First-principles data

TASK run on Mg3HgZnS5 (R3m), biaxially strained by +1.5% in the (11-20) plane finished: computed bandgap = 2.27 eV
r2SCAN run on MgSnP2O8 (C2/m) finished: heat of formation = -2.48 eV atom⁻¹
LDA run on Ag8Li (P-3m1), under uniaxial strain of -2.25% in the [0001] direction finished: computed bandgap = 0.00 eV
rev-vdW-DF2 run on SnPt4S7Se3 (P3m1), under 6 GPa pressure finished: computed bandgap = 0.00 eV